NbPt3 in Pmmn, (100) surface, 4.6 Å film
functional: LDA
remark: doubtful: it includes the strain energy of another functional's geometry
surface energy σ: 2.27 J m⁻²

Al2CoSi2 (010) surface in C2/m, slab thickness = 3.7 Å
functional: PET-OMat-S (machine-learned potential)
surface energy σ: 1.37 J m⁻²